{"compound": "SnTiCaPbO6", "space_group": "F-43m", "method": "MACE-MPA-0 (machine-learned potential)", "lowest Γ-point phonon frequency excluding acoustic modes (imaginary reported as negative) [cm⁻¹]": -191.6}
{"compound": "ordered In0.5Ga0.5N", "space_group": "R-3m", "system": "in the InAlN2 lattice", "method": "PBE", "lowest Γ-point phonon frequency excluding acoustic modes (imaginary reported as negative) [cm⁻¹]": 140.5}
{"compound": "ordered Sn0.75Si0.25O2", "space_group": "P2", "system": "in the Sn3GeO8 lattice", "method": "PBEsol", "lowest Γ-point phonon frequency excluding acoustic modes (imaginary reported as negative) [cm⁻¹]": 135.4}
{"compound": "indium monosulfide (InS)", "system": "2D sheet, isotropic in-plane strain of +0.75%", "method": "PBEsol", "lowest Γ-point phonon frequency excluding acoustic modes (imaginary reported as negative) [cm⁻¹]": 45.24}
{"compound": "ScSbSeTe2", "system": "2D sheet", "method": "optB88-vdW", "lowest Γ-point phonon frequency excluding acoustic modes (imaginary reported as negative) [cm⁻¹]": 46.66}
{"compound": "CsCl-type cesium auride", "system": "-2.4% [001] uniaxial strain", "method": "SevenNet-l3i5+D3(BJ) (machine-learned potential)", "lowest Γ-point phonon frequency excluding acoustic modes (imaginary reported as negative) [cm⁻¹]": 59.50}
{"compound": "Hg2Mg5SeTe6", "space_group": "Imm2", "method": "PET-MAD-S 1.6+D3(BJ) (machine-learned potential)", "lowest Γ-point phonon frequency excluding acoustic modes (imaginary reported as negative) [cm⁻¹]": 18.32}
{"compound": "B2Te5", "space_group": "I4/m", "method": "r2SCAN", "lowest Γ-point phonon frequency excluding acoustic modes (imaginary reported as negative) [cm⁻¹]": 80.31}
{"compound": "LiCuMn4S8", "space_group": "F-43m", "method": "SevenNet-l3i5 (machine-learned potential)", "lowest Γ-point phonon frequency excluding acoustic modes (imaginary reported as negative) [cm⁻¹]": 90.37}
{"compound": "rubidium lead bromide (RbPbBr3)", "space_group": "Pm-3m", "system": "in the RbCdBr3 lattice", "method": "LDA", "lowest Γ-point phonon frequency excluding acoustic modes (imaginary reported as negative) [cm⁻¹]": -29.22}
{"compound": "ordered Cd0.5Hg0.5S", "space_group": "P3m1", "system": "+1% [0001] uniaxial strain", "method": "PET-MAD-S 1.6 (machine-learned potential)", "lowest Γ-point phonon frequency excluding acoustic modes (imaginary reported as negative) [cm⁻¹]": 30.71}
{"compound": "CdI2-type titanium ditelluride", "system": "in the ZrTe2 lattice", "method": "PBE+D3(BJ)", "lowest Γ-point phonon frequency excluding acoustic modes (imaginary reported as negative) [cm⁻¹]": 94.95}
{"compound": "HgCdSTe", "space_group": "R3m", "system": "external pressure of 0.5 GPa", "method": "Stillinger-Weber (force field)", "lowest Γ-point phonon frequency excluding acoustic modes (imaginary reported as negative) [cm⁻¹]": 55.90}
{"compound": "WTiO4", "space_group": "Cmmm", "method": "PBEsol", "lowest Γ-point phonon frequency excluding acoustic modes (imaginary reported as negative) [cm⁻¹]": 67.19}
{"compound": "ordered CdSe0.5Te0.5", "space_group": "R3m", "method": "PBE", "lowest Γ-point phonon frequency excluding acoustic modes (imaginary reported as negative) [cm⁻¹]": 30.48}
{"compound": "MnCd2MgS4", "space_group": "Pm", "method": "MACE-MPA-0 (machine-learned potential)", "lowest Γ-point phonon frequency excluding acoustic modes (imaginary reported as negative) [cm⁻¹]": 39.36}
{"compound": "Co3ZrB2", "space_group": "P6/mmm", "system": "uniaxial [11-20] strain of +2%, laterally clamped", "method": "r2SCAN", "lowest Γ-point phonon frequency excluding acoustic modes (imaginary reported as negative) [cm⁻¹]": 146.5}
{"compound": "ordered Mg0.5Cd0.5S", "space_group": "R-3m", "method": "PBE", "lowest Γ-point phonon frequency excluding acoustic modes (imaginary reported as negative) [cm⁻¹]": 106.5}
{"compound": "wurtzite AlSb", "space_group": "P63mc", "method": "LDA", "lowest Γ-point phonon frequency excluding acoustic modes (imaginary reported as negative) [cm⁻¹]": 48.25}
{"compound": "anatase titanium dioxide", "system": "-2.4% [001] uniaxial strain", "method": "rev-vdW-DF2", "lowest Γ-point phonon frequency excluding acoustic modes (imaginary reported as negative) [cm⁻¹]": 119.2}
{"compound": "Ga2InP3", "space_group": "I-4m2", "system": "-3.6% [100] uniaxial strain", "method": "PBEsol", "lowest Γ-point phonon frequency excluding acoustic modes (imaginary reported as negative) [cm⁻¹]": 69.08}
{"compound": "scandium niobate (ScNbO4)", "space_group": "Cmmm", "method": "MACE-MPA-0 (machine-learned potential)", "lowest Γ-point phonon frequency excluding acoustic modes (imaginary reported as negative) [cm⁻¹]": -143.6}
{"compound": "WMoSe4", "space_group": "Pmmn", "system": "-0.5% uniaxial strain along [010]", "method": "PBE+D3(BJ)", "lowest Γ-point phonon frequency excluding acoustic modes (imaginary reported as negative) [cm⁻¹]": 28.96}
{"compound": "ScInO3", "space_group": "R3c", "system": "at 9 GPa", "method": "PBEsol", "lowest Γ-point phonon frequency excluding acoustic modes (imaginary reported as negative) [cm⁻¹]": 147.7, "average high-frequency dielectric constant": 4.728, "zero-frequency electronic refractive index (directional average)": 2.174, "linear birefringence (e-ray index minus o-ray index)": -0.080}